Task: estimate the B2GP-PLYP-D3(BJ)//ωB97X-D3(BJ) result for the F⁻ + AlCl2⁺ ion-pair channel of gas-phase AlFCl2 under electron impact (remark: not checked against measurements).
Answer: thermodynamic threshold energy at 0 K 11.01 eV

Task: estimate the optB88-vdW//rev-vdW-DF2 result for adsorbed C6H6 on the (110) surface of molybdenum (1.75 nm² surface supercell) (remark: not checked against measurements; at best metastable in rev-vdW-DF2; a forced packing, past saturation).
Answer: average adsorption energy per adsorbate at a coverage of 3.4 nm⁻² (negative if bound) -1.21 eV

Task: estimate the ωB97M-V//ωB97X-D3(BJ) result for the gas-phase dissociative ionization e⁻ + nPrSH → CH3CH2CH2S⁺ (rearranged) + H + 2 e⁻ (parent molecule: 1-propanethiol) (remark: not checked against measurements).
Answer: thermodynamic threshold energy at 0 K 10.55 eV

Task: estimate the LAK on r2SCAN geometries result for an In atom (neighbours O at 2.06, 2.10, 2.11 and 2.12 Å; H at 2.41 Å; nearest metal In at 3.48 Å; 2.41 Å from the defect) at an O vacancy holding two H (charge +1; as two H on metals; the missing O was bonded to 3 In; nearest metals In at 2.1 Å, In at 2.1 Å, In at 2.2 Å, Zn at 3.3 Å and Zn at 3.4 Å) in a-In-Zn-O (cation ratio In:Zn = 5:1) (remark: a learned potential made the glass; the structure isn't a minimum in HSE06; this form is never the stable one in HSE06).
Answer: local s spin magnetization inside the PAW sphere -0.004 electrons, p contribution to the atom's net spin in its projector augmented-wave (PAW) sphere -0.001 electrons and d-orbital spin population in the atom's PAW sphere 0.005 electrons

Q: What does DD-RSH-CAM give for P_O in tetragonal TiBaO3 [No. 99] (Wyckoff 1b site, 2-fold coordinated by Ti, mean neighbour distance 2.05 Å) (remark: the perfect host is probably unstable at 0 K; a further charge may be stable; this method missed its lab check)?
A: The max. stable charge state q is 5 e and the minimum stable charge q_min is -1 e.

Q: What does CCSD(T)//ωB97X-D3(BJ) give for the gas-phase dissociative ionization e⁻ + Nb(SH)3 → Nb(SH)2 + SH⁺ + 2 e⁻ (remark: not checked against measurements; the neutral has a lower form)?
A: The thermodynamic threshold energy at 0 K is 13.89 eV.

Q: What does r2SCAN give for P21/c ZrO2 (epitaxially strained to the (111) plane of the polar phase at 0% biaxial strain, in its own lowest-energy orientation) (remark: not checked against measurements; the monoclinic phase is strongly distorted)?
A: The average clamped static dielectric constant is 26.8, the out-of-plane static dielectric constant at constant strain, long axis about 55° and twofold axis about 55° off the film normal, the normal lying in its acute angle is 22.9, the mean high-frequency relative permittivity is 4.85, the smallest principal static relative permittivity, strain-clamped is 17.2, the intermediate principal low-frequency dielectric constant at constant strain, ionic plus electronic is 25.3 and the largest principal static εr at constant strain is 37.9.

Q: What does RPBE-D3//r2SCAN+rVV10 give for Ti(OMe)4 adsorbed on bare Ge(100), with buckled dimers (p(2×2)) (intact molecule, surface coverage 0.78 nm^-2) (remark: the same calculation in r2SCAN+rVV10 missed its lab check; counts from the monomer, though the vapour can be largely dimers)?
A: The adsorption energy, negative when adsorption is favourable is -0.86 eV.

Q: What does PBE0-D3(BJ)//ωB97X-D3(BJ) give for the gas-phase dissociation MeCH=NH → CH2CHNH + H (parent molecule: ethanimine) (remark: not checked against measurements)?
A: The ΔE_diss(0 K) is 3.73 eV.

Task: estimate the RPBE//rev-vdW-DF2 result for an adlayer of dmbd on Al-terminated RuAl(100) (1.61 nm² cell, dmbd: 2,3-dimethylbutadiene) (remark: not checked against measurements; a forced packing, past saturation).
Answer: average adsorption energy per adsorbate at a coverage of 3.7 nm⁻² (negative if bound) 0.52 eV and average adsorption energy per adsorbate at a coverage of 4.3 nm⁻² (negative if bound) 1.11 eV

Task: estimate the PBEsol (partly with r2SCAN force constants) + T-matrix and Boltzmann transport result for Ta on B's site in BN [F-43m] (neutral, 2 unpaired electrons, 1e20 defects/cm³) (remark: the same calculation in r2SCAN missed its lab check; leaves out scattering by the defect's spin or reorientation; rough, as a distortion around the defect is nearly unstable; the force constants are rough).
Answer: 200 K lattice thermal conductivity 353 W/(m K), 400 K lattice thermal conductivity 288 W/(m K) and 600 K lattice thermal conductivity 246 W/(m K)

Task: estimate the r2SCAN+rVV10 result for a polar Pca2_1 Hf0.5Zr0.5O2(001) slab between two RuAl(110) electrodes held at the same potential (8 cation planes thick, ordered alloy, CsCl-type RuAl strained to fit the film, abrupt single-domain model, polarization counted from cubic fluorite, polarized from bottom to top, with one O moved from the film's outermost layer into the electrode at the bottom interface, one per 79 Å², neutral cell, planes counted from the interface that the polarization points away from) (remark: not checked against measurements).
Answer: average cation Bader charge in cation layer 7 2.66 e and average cation Bader charge in cation layer 8 2.34 e

Q: What does transition-state theory on PBEsol with r2SCAN+rVV10's prefactor give for Au/α-Al2O3(0001) (single adatom, clean surface) (remark: the same calculation in r2SCAN+rVV10 missed its lab check on barriers)?
A: The hopping rate per path in the easiest direction at 25 °C is 8.1e+07 s⁻¹, the hopping rate per path in the easiest direction at 100 °C is 5.8e+08 s⁻¹, the hopping rate per path in the easiest direction at 250 °C is 5.6e+09 s⁻¹ and the hopping rate per path in the easiest direction at 400 °C is 1.9e+10 s⁻¹.

Task: estimate the HISS result for a single oxygen vacancy with 2 extra F near the amorphous SiO2/amorphous InGaZnO4 heterointerface (model 2) (3.2 Å into the a-InGaZnO4 from interface 1) (remark: one site in one model; a nearby site is lower; a lower state of another sort isn't counted; a lower structure may be missing; includes a wider rearrangement of the stack; not checked against measurements).
Answer: passivation energy gain relative to 2 free F atoms (positive = bound), for the Fermi level at EV in a-InGaZnO4 4.39 eV and E_bind(2 F) referenced to free atoms, positive for binding, at EF = midgap of a-InGaZnO4 7.95 eV

Q: What does r2SCAN + transition-state theory with r2SCAN vibrations give for an adatom of zirconium on the CrB-type ZrSi(001) surface terminated by both Si and Zr atoms (ideal truncation of the bulk crystal) (remark: this method missed its lab check on pure metals' adatoms; its lowest form is Zr on Si's site plus Si adatom; uses lower magnetic states in which it wasn't relaxed; this ideal face wouldn't be stable in equilibrium)?
A: The log10 D of the defect itself, not weighted by its concentration, in cm²/s at 300 °C along [100] is -22.9, the log₁₀ δD (surface mass transport, cm³/s, 100 °C, along [100], stoichiometric) is -63.7, the log₁₀ δD (surface mass transport, cm³/s, 300 °C, along [100], stoichiometric) is -44.4 and the log₁₀ δD (surface mass transport, cm³/s, 400 °C, along [100], stoichiometric) is -39.0.

Task: estimate the transition-state theory on r2SCAN+rVV10 result for the reaction [C6H6N]* + Ru(tmm)(CO)3 → [C6H6N]Ru(tmm)(CO)2* + CO (Ru(tmm)(CO)3 = tricarbonyl(trimethylenemethane)ruthenium) at a full inhibitor layer of aniline (bound by aniline → C6H6N* + H*; 1.4 per nm²), less one molecule per cell, on dried amorphous SiO2, with strained, exposed Si and 1.4 free OH per nm² (1.45 nm² cell, gas at 10 Pa) (remark: not checked against measurements; an unconfirmed saddle; one patch of a glass that a learned potential made; the slab has a lower form; with estimated vibrations).
Answer: log10 of the prefactor of the reaction from the adsorbed state in s⁻¹ at 250 °C 12.5 and log10 of the rate constant from the adsorbed state in s⁻¹ at 250 °C -7.1

Q: What does r2SCAN with half a core hole give for the mean spectrum of 32 random O atoms in amorphous InGaZnO4 with a low mass density of 4.75 g cm⁻³ (defects: none, broadening: 1 eV, energy calibration: ZnO peak (expt.)) (remark: not checked against measurements; a learned potential made the glass)?
A: The O K-edge XANES peak cross-section (only peak) is 0.95 Mb.

Task: estimate the r2SCAN+rVV10 result for Zn/Zr co-substituted wurtzite GaN with cation-site fractions of 25% Zn and 25% Zr (relaxed lattice parameters and positions (zero stress), one Ga24Zn12Zr12N48 SQS, no configurational averaging).
Answer: volume per cation 24.78 Å3, lattice constant ratio (c/a) 1.566 and ⟨u⟩ 0.3883

Task: estimate the r2SCAN-D4//PBE0-D3(BJ) result for the gas-phase reaction Pt(MeCp)Me3 + HF → Pt(MeCp)Me2F + CH4 (remark: not checked against measurements).
Answer: reaction enthalpy ΔHr at T = 298 K -13.2 kJ mol⁻¹

Task: estimate the optB88-vdW//rev-vdW-DF2 result for the reaction Ru(tmm)(CO)3* → Ru(tmm)(CO)2* + CO* on Ru(10-11) (tmm: trimethylenemethane) (remark: the same calculation in rev-vdW-DF2 missed its lab check; the saddle is mainly another motion than the bond's breaking).
Answer: transition-state energy relative to the adsorbed reactant 0.14 eV and TS energy vs. gas-phase reactant -3.87 eV

Task: estimate the HSE06 result for the Si_Hf–Si_Hf pair in polar orthorhombic HfO2 [No. 29] (most favourable atomic arrangement for each defect charge) (remark: not checked against measurements).
Answer: hydrostatic strain-induced shift in formation energy for charge state q = 0 at ΔV/V = -1.5% -192 meV, hydrostatic strain-induced shift in formation energy for charge state q = 0 at ΔV/V = +1.5% 151 meV, change in defect formation energy at -2% biaxial strain in the (001) plane for charge state 0 -146 meV, change in defect formation energy at +2% biaxial strain in the (001) plane for charge state 0 -213 meV, change in defect formation energy at -1% strain under uniaxial stress along [100], charge state 0 113 meV and change in defect formation energy at +1% strain under uniaxial stress along [100], charge state 0 -149 meV

Task: estimate the transition-state theory on rev-vdW-DF2//r2SCAN+rVV10 result for MoCl5 adsorbed on a full inhibitor layer of (dimethylamino)trimethylsilane (bound by SiMe3(NMe2) + H* → SiC3H9* + C2H7N; 2.0 per nm²), less one molecule per cell, on β-Si3N4(0001) with 6.0 OH and 6.0 NH per nm² (1.50 nm² cell, gas at 10 Pa) (remark: not checked against measurements; the slab has a lower form; with estimated vibrations).
Answer: log10 of the equilibrium fractional coverage of the molecular (non-dissociated) precursor state at 400 °C, ignoring its reactions -4.9

Q: What does RPBE give for Cl substituting for Al at the Σ7 (321)[-111] symmetric tilt grain boundary in CsCl-type NiAl (solute coverage of one atom per 0.92 nm²) (remark: not checked against measurements)?
A: The Rice-Wang ΔW_sep per solute, no solute migration to a better surface site after cleavage (< 0 embrittling) is -2.82 eV.

Q: What does RPBE ΔSCF on r2SCAN+rVV10 geometries give for an Al atom (bonded to 4 Ta of the surface) of reacted AlCl3 (split into Al (on Ta) and 3 × Cl (on Ta)) on clean Ta(110) (adsorbed at an areal density of 0.81/nm²) (remark: its lab check passed, but had no case like this; its calibration, in a metal, may not carry over; other products may be lower)?
A: The Al 2p3/2 XPS peak position on a Fermi-referenced binding-energy scale calibrated with one measured line is 71.79 eV.